First-principles data

With r²SCAN+SOC, we obtain for rhombohedral Hf5C (No. 166) (remark: doubtful: it includes the strain energy of another functional's geometry) a formation enthalpy of -0.34 eV/atom. Calculations on orthorhombic BiCu2In (No. 59) with r²SCAN+SOC (remark: doubtful: it includes the strain energy of another functional's geometry) yield a formation enthalpy of 0.08 eV/atom. Calculations on trigonal Pt3PdS8 (No. 164) with SCAN+rVV10 yield a formation enthalpy of -0.53 eV/atom. With DFT (PBEsol), we obtain for cubic Zn3BeS4 (No. 215) a formation enthalpy of -0.88 eV/atom.